Simulation summary

At the r2SCAN level, Ce2AsN2 (space group #139) shows an enthalpy of formation of -1.45 eV atom⁻¹. According to r2SCAN, Li2ZnSb (space group F-43m) has an enthalpy of formation of -0.25 eV atom⁻¹. According to r²SCAN+rVV10, Na3Ag3Bi2 (space group #166) has an enthalpy of formation of -0.23 eV atom⁻¹. According to rev-vdW-DF2, TaSeS (space group P3m1) has an enthalpy of formation of -0.94 eV atom⁻¹. At the r2SCAN level, MgMnCu2As2 (space group P4mm) shows an enthalpy of formation of -0.32 eV atom⁻¹. According to rev-vdW-DF2, hafnium nitride iodide (space group #59) has an enthalpy of formation of -1.52 eV atom⁻¹. At the r2SCAN level, Co2Ni2As3Te2 (space group #160) shows an enthalpy of formation of -0.21 eV atom⁻¹. At the r2SCAN level, TiRuP (space group #189) shows an enthalpy of formation of -1.10 eV atom⁻¹. At the r²SCAN+rVV10 level, thorium nitride chloride (space group #129) shows an enthalpy of formation of -2.51 eV atom⁻¹. At the r2SCAN level, RbGaH2 (space group #63) shows an enthalpy of formation of -0.30 eV atom⁻¹. At the PBE level, B2 PdBe (space group #221) shows an enthalpy of formation of -0.58 eV atom⁻¹. According to r2SCAN, GdCo2Ni2B (space group #35) has an enthalpy of formation of -0.28 eV atom⁻¹.